Calculated properties

compound; space group; method; remark; top optical phonon [cm-1]
MgNb₄O₁₀; P1; r²SCAN; without LO-TO splitting; 839